Computed values

Compound & Case & Functional & Remark & Leaving-group distance d(Si–H_lg) at the attacked Si [Å] & Si–N distance (attacked atom to the molecule's N) [Å] & Interatomic distance between the reacting molecule's N and the migrating H [Å] & r(H···H) between the transferring and leaving atoms [Å] \\
\hline
a-Si:H with 10 at.% H (H$_{12}$Si$_{108}$ model) & reaction Si-H + NH3 → Si-NH2 + H2 of one molecule with one Si-H bond, at one 1.5 Å bond picked for a low transition state, with the attacked Si bonded to H at 1.50, Si at 2.32, Si at 2.36 and Si at 2.37 Å, and the leaving H to 1 Si, with the molecule beside it, before it reacts & r2SCAN+rVV10 & a learned potential made the glass & 1.49 & 4.03 & 1.02 & 2.36 \\